At the GGA-PBEsol level, a Ti atom occupying an Al lattice site in wurtzite AlN (charge state -1, 2 unpaired electrons) shows a distance from Ti to N (the 3 nearest N) of 2.02 Å, a stretching force constant between Ti and N (the 3 nearest N) of 10.3 eV/Å², a distance from Ti to N (the 4th nearest N) of 2.22 Å and a stretching force constant between Ti and N (the 4th nearest N) of 4.6 eV/Å².